First-principles data

## TaNbRu₃ (#65)
BEEF-vdW results
remark: doubtful: it includes the strain energy of another functional's geometry
total energy with respect to the Cmcm-ordered phase: 0.302 meV per atom

## BaSrIrO₄ (#65)
GGA-PBEsol results
total energy with respect to the Cmcm-ordered phase: -7.367 meV per atom

## Zr₃GeP (#2)
HSE results
remark: doubtful: it includes the strain energy of another functional's geometry
total energy with respect to the Cmcm-ordered phase: 116.7 meV per atom

## BaSrGa₂ (#10), P1̄ ordering, 56% unlike pairs
LDA results
remark: doubtful: it includes the strain energy of another functional's geometry
total energy with respect to the Cmcm-ordered phase: -4.106 meV per atom

## AgNCO (P-1)
HSE06+D3 results
total energy with respect to the Cmcm-ordered phase: 27.68 meV per atom